MgTiN₂ [R3̄m], (112̄6) facet, N termination above MgTi | DFT (r2SCAN) | E_surf 2.13 J/m^2
CuGa(S₀.₈₉₆Se₀.₁₀₄)₂ [I4̄2d], random alloy | hybrid DFT (HSE06) | computed Eg (with SOC) 2.04 eV | computed band gap bowing parameter 0.15 eV
digallium pentatelluride [Cmc2₁], Hᵢ | r2SCAN+rVV10 with HSE06 band edges | ε(+/-) − Ev 0.55 eV | Ec − ε(+/-) 0.69 eV
RbLuO₂ [R3̄m], Lu_Rb | r2SCAN with HSE06 band edges | N_unpaired (q = +2) 0.00 | N_unpaired (q = +1) 1
EuTl₃ [Pm3̄m], (110) facet, half a plane of Tl termination above EuTl | DFT (r2SCAN) | E_surf 0.65 J/m^2
CmI3 [R-3] | r2SCAN+rVV10 | computed Eg (with SOC) 2.14 eV
aluminum nitride, nearest-neighbor Li_Al–Li_Al pair | hybrid DFT (HSE06) (remark: Li_Al–Li_Al(-4) may not be converged; Li_Al–Li_Al can rearrange into a lower defect) | ε(3-/4-) − Ev 3.57 eV | Ec − ε(3-/4-) 2.03 eV
Gd₂US₅ [Pnma], (001) facet, S termination above S and 2 S, from the bulk band edges | DFT (r2SCAN) | valence band maximum below the vacuum level 5.15 eV
Mg3ZnSe4 [P-43m], (100) surface, ending in half a plane of Mg over 2 Se | r2SCAN+rVV10 | scalar surface stress ½ Tr f (positive if tensile) -0.4 N/m
Ca₂AuSi₂ [C2/m], (010) facet, Ca₂AuSi₂ termination above Ca₂AuSi₂ | DFT (r2SCAN) | scalar surface stress ½ Tr f (positive if tensile) 0.7 N/m
Ti2V2C3 [C2/m], (001) surface, ending in V over C | DFT (r2SCAN) | scalar surface stress ½ Tr f (positive if tensile) 1.6 N/m
6H-barium ruthenate [P6₃/mmc], (0001) facet, half a plane of Ru termination above 3 O | DFT (r2SCAN) | scalar surface stress ½ Tr f (positive if tensile) -1.3 N/m